Within r²SCAN, Ba2IrO4 in I4/mmm (+0.5% biaxial strain in the (110) plane) is found to have a strain perpendicular to the (110) plane of -0.373 %.

Ni2Si2Y in I4/mmm, #139 (+2% biaxial strain in the (110) plane) was studied in r²SCAN, where its strain perpendicular to the (110) plane equals -1.712 %.

Within HSE, alpha-cristobalite O2Si (-1% biaxial strain in the (110) plane) is found to have a strain perpendicular to the (110) plane of -0.083 %.

Within r²SCAN, YAg2Zn2 in I4/mmm (+2.4% biaxial strain in the (110) plane) is found to have a strain perpendicular to the (110) plane of -1.730 %.

La5Ag in P4/mmm (+2% biaxial strain in the (110) plane) was studied in r²SCAN, where its strain perpendicular to the (110) plane equals -2.083 %.

Within r²SCAN, Zr3GeO8 in I-42m (+2% biaxial strain in the (110) plane) is found to have a strain perpendicular to the (110) plane of -1.548 %.

Within r²SCAN, C2Mg in P4_2/mnm, #136 (+1.6% biaxial strain in the (110) plane) is found to have a strain perpendicular to the (110) plane of -0.441 %.

Within r²SCAN, Ir2RhV in P4/mmm, #123 (-1% biaxial strain in the (110) plane) is found to have a strain perpendicular to the (110) plane of 0.557 %.

Within r²SCAN, AlBN2 in P-4m2, #115 (+0.75% biaxial strain in the (110) plane) is found to have a strain perpendicular to the (110) plane of -0.671 %.

chalcopyrite CdGeP2 (-2% biaxial strain in the (110) plane) was studied in HSE, where its strain perpendicular to the (110) plane equals 1.462 %.

B2NP in P-4m2, #115 (+3% biaxial strain in the (110) plane) was studied in r²SCAN, where its strain perpendicular to the (110) plane equals -1.265 %.

chalcopyrite AgAlS2 in I-42d, #122 (-1.2% biaxial strain in the (110) plane) was studied in r²SCAN, where its strain perpendicular to the (110) plane equals 1.190 %.

Within HSE, GeCu2O4 in Fddd (-1% biaxial strain in the (110) plane) is found to have a strain perpendicular to the (110) plane of 0.763 %.

CoNb2 in I4/mcm, #140 (-1.5% biaxial strain in the (110) plane) was studied in r²SCAN, where its strain perpendicular to the (110) plane equals 1.896 %.

FeMn3Ni2 in P4/mmm, #123 (-1.5% biaxial strain in the (110) plane) was studied in r²SCAN, where its strain perpendicular to the (110) plane equals 2.858 %.